First-principles data

According to r²SCAN, Al7P4SbAs2 [P1] (remark: doubtful) has an effective mass of electrons of 0.32 m_0.
At the PBEsol level, TaGaOCl4 [C2] shows an effective mass of electrons of 1.00 m_0.
According to PBEsol, In4AlP2Sb3 [C2] (remark: doubtful: the gap is so narrow that the bands may be inverted) has an effective mass of electrons of 0.03 m_0.
At the PBEsol+D3(BJ) level, SrTe3 [P-421m] (remark: doubtful: the gap is so narrow that the bands may be inverted) shows an effective mass of electrons of 0.13 m_0.